First-principles data

r2SCAN run on Ti2CrIr in Fm-3m finished: d ln μ/d ln V of the magnetic moment μ = 3.53, bulk modulus under hydrostatic loading = 187 GPa